DFT results

| compound | space group | case | method | remark | result |
|---|---|---|---|---|---|
| GeSi₂O₆ | C222 | [100] axis strained uniaxially by +2% | rigid-ion Morse (force field) | - | E_strain 2.192 meV/atom; stress along the uniaxial loading direction (positive for tension) 2.379 GPa |
| BaSc₂SnO₆ | R32 | - | DFT-PBEsol | - | average volume per atom 13.3 Å³ per atom |
| Al₃P₂As | P3m1 | - | r2SCAN+D3(BJ) | - | average volume per atom 21.0 Å³ per atom |
| PbTi₂SnO₆ | R32 | - | DFT-r2SCAN | doubtful | electron band mass 0.79 mₑ |